Computed values

| Compound | Space group | System | Functional | Remark | Result | experimental value |
|---|---|---|---|---|---|---|
| Y3Zn2Ga4 | C2/m, no. 12 | In at the Ga position (In_Ga) (next to 2 Ga and 1 Zn), site fraction 1/12 | r2SCAN | - | substitution energy 0.50 eV | - |
| W3VS7Se | P3m1, no. 156 | neutral W vacancy (Vac_W) (site 3 of 3), 36 atoms per supercell | r2SCAN+D3(BJ) | - | density of states within about 0.4 eV of the Fermi level 0.254 states/eV per atom; spin polarisation near the Fermi level -18.46 %; net spin moment of the cell 2.94 μB; largest spin moment on one atom 0.954 μB | - |
| Ir2Pt2Cu3 | P-1, no. 2 | - | HISS | - | calculated band gap 0.00 eV | - |
| CuAlTe2 | I-42d, no. 122 | Ti at the Al position (Ti_Al), site fraction 1/8 | HSE06 | - | calculated widest gap near the Fermi level 1.422 eV; calculated gap between filled and empty levels 1.422 eV; net spin moment of the cell 1 μB; largest spin moment on one atom 0.930 μB | undoped CuAlTe2 (chalcopyrite, I-42d): band gap 2.06 eV (300 K) |
| ordered Si0.5Ge0.5 | R3, no. 146 | neutral Ge vacancy (V_Ge) (next to 4 Si), in the silicon-rich limit, using a cell of 32 atoms | HSE06 | doubtful: it includes the strain energy of another functional's geometry | formation energy 2.41 eV | - |
| InBiO2 | R-3m, no. 166 | Pb at the In position (Pb_In), site fraction 1/7 | PET-OMat-S (machine-learned potential) | - | substitution energy 1.28 eV | - |
| ZrCo2Al | Fm-3m, no. 225 | (110) face, 4.2 Å thick | HSE12s | - | magnetic moment 0.75 μB/atom | - |
| Mg4AlSn | P4/mmm | - | vdW-DF-C09 | doubtful: it includes the strain energy of another functional's geometry | formation energy -0.02 eV/atom | - |
| Ni5O8 | R-3m | neutral Cu interstitial, 26-atom cell | r2SCAN | doubtful | largest shift of a host atom 0.226 Å | - |
| wurtz-stannite Ag2CdGeS4 | - | Mo at the Ag position (Mo_Ag), site fraction 1/8 | vdW-DF-cx | - | calculated gap between filled and empty levels 0.120 eV | - |
| Fr2PtCl6 | Fm-3m, no. 225 | I at the Cl position (I_Cl), site fraction 1/24 | r2SCAN | - | substitution energy 0.67 eV | - |
| Ta4Nb3V | P4/mmm, no. 123 | neutral Nb vacancy (Vac_Nb) (14-fold site), pure-element reservoirs, 32-atom supercell | r2SCAN+D3(BJ) | - | formation energy 3.37 eV | - |
| RaCd2P2 | I4/mmm, no. 139 | neutral Cd self-interstitial (Cd_i), pure-element reservoirs, 25-atom supercell | r2SCAN | - | formation energy 4.03 eV | - |
| InAlBP3 | Pmn21, no. 31 | (100) face, 11.1 Å thick | PBEsol | - | electron affinity 4.34 eV | - |
| ordered In0.75Ga0.25Se | Cm, no. 8 | Zn at the In position (Zn_In) (site 3 of 3), site fraction 1/12 | vdW-DF3-opt2 | doubtful: it includes the strain energy of another functional's geometry | substitution energy 0.41 eV | - |
| Au4InSb | P2/c, no. 13 | neutral antisite In on the Au sublattice (In_Au) (site 2 of 2), 24 atoms per supercell | HSE06 | - | density of states within about 0.4 eV of the Fermi level 0.299 states/eV per atom | - |